Simulation summary

A (0001) slab of Sc₄HfAl₂ (R3̄m, no. 166) (d_slab = 21.8 Å) was studied in DFT-r2SCAN, where its work function Φ equals 2.90 eV.
Within DFT-PBEsol, Cs₂Pb₂STe₂ (C2/m, no. 12) (remark: without LO-TO splitting) is found to have a highest Γ-point phonon frequency of 238 cm⁻¹.
Within DFT-PBEsol, Y2Cu3Ga2 (C2/m) is found to have a volume of 17.3 Å^3/atom.
A (100) slab of BaMgGa₃ (I4̄m2, no. 119) (d_slab = 13.5 Å) was studied in DFT-PBEsol, where its electronic DOS in a window of about ±0.2 eV centered on the Fermi energy equals 0.457 states/eV per atom.
Within BEEF-vdW, Sc₁₀SbAs₇Se₂ (Pm, no. 6) (remark: doubtful: it includes the strain energy of another functional's geometry) is found to have an alloy formation enthalpy from the I4/m parent compounds Sc₅Sb₄Se and Sc₅As₄Se of 12.42 meV per atom.
Within DFT (LDA), a neutral Nb vacancy (site 3 of 3) in Nb5Ru (P4/mmm) (24-atom cell) is found to have an electronic DOS in a window of about ±0.4 eV centered on the Fermi energy of 0.922 states/eV per atom.
Within DFT-r2SCAN, the neutral Vac_O defect in LuPO₄ (lutetium phosphate) (I4₁/a, no. 88) (24-atom cell, chemical potentials of the pure elements) is found to have a defect formation energy of 5.15 eV.
Within SG4, La₂Pd₅P₂ (P4/mmm, no. 123) is found to have an electronic DOS in a window of about ±0.4 eV centered on the Fermi energy of 0.318 states/eV per atom.
Within DFT-PBEsol, CdGa₂GeN₄ (I4̄2m, no. 121) is found to have a CBM effective mass of 0.14 m_e.
V substituting for Sn (site 2 of 2) in HfNbSn2S8 (P3m1) (1 in 6) was studied in PET-OMat-S (machine-learned potential) (remark: doubtful: it includes the strain energy of another functional's geometry), where its substitutional energy equals -0.91 eV.
LiAuH₂ (R3̄m, no. 166) was studied in PET-OMAD-S (machine-learned potential), where its bulk modulus equals 44 GPa.
Within AM05, the Sn_Al defect in Ga₃AlP₃Sb (Amm2, no. 38) (1 out of 4) (remark: doubtful: it includes the strain energy of another functional's geometry) is found to have a substitutional energy of 1.38 eV.
Within DFT (LDA), a neutral S interstitial in In2STe2 (Fdd2) (30-atom cell, from the pure elements) (remark: doubtful: it includes the strain energy of another functional's geometry) is found to have a defect formation energy of -0.06 eV.
Within rVV10, As substituting for Se (next to 1 Bi and 2 Sb) in Bi3Sb3Se2Te7 (Cm) (1 in 6) is found to have a substitutional energy of 0.84 eV.
A (110) slab of Ru₂CoCuAl₄ (P4mm, no. 99) (d_slab = 10.5 Å) was studied in DFT-r2SCAN (remark: doubtful), where its work function Φ equals 4.77 eV.
Within AM05, Ni₂HfGe₂ (I4/mmm, no. 139) is found to have an electronic DOS in a window of about ±0.4 eV centered on the Fermi energy of 0.604 states/eV per atom.
A (001) slab of ZrNiSi₂ (Cmcm, no. 63) (d_slab = 7.6 Å) was studied in HISS, where its work function Φ equals 4.35 eV.
Within DFT-r2SCAN, a (110) slab of Ti₅Ru₄Rh (P4/mmm, no. 123) (d_slab = 8.6 Å) is found to have an electronic DOS in a window of about ±0.2 eV centered on the Fermi energy of 0.648 states/eV per atom.
Within DFT-PBEsol, a (100) film of YNiSiN (roughly 7 angstroms thick, using the ordered phase's crystallographic axes, outermost nickel atoms replaced by cobalt) is found to have a work function Φ of 3.77 eV.
Within AK13, a neutral K interstitial in KSe (P-62m) (36-atom cell) is found to have a maximum spin magnetic moment on a single atom of 0.048 μ_B.
Co3Si (I4/mmm) was studied in r2SCAN-L, where its calculated energy band gap equals 0.00 eV. In experiments on Co3Si (phase not stated), the band gap is 0 eV (metallic, no gap).
Within DFT-HSE06, Rb₂MoCl₄Br₂ (I4/mmm, no. 139) is found to have a heat of formation of -1.50 eV/atom.
A neutral O vacancy in scheelite-type YVO4 (I41/a) (24-atom cell, from the pure elements) was studied in DFT-HSE06 (remark: doubtful: it includes the strain energy of another functional's geometry), where its defect formation energy equals 4.47 eV.
Within DFT-HSE06, a (10-11) film of CoPt₄ (parent-cubic {733} orientation, thickness of about 7 Å, with replacement of the outermost platinum by iridium) is found to have an electronic DOS in a window of about ±0.2 eV centered on the Fermi energy of 0.513 states/eV per atom, a spin polarization near EF of -18.13 % and a maximum spin magnetic moment on a single atom of 2.376 μ_B.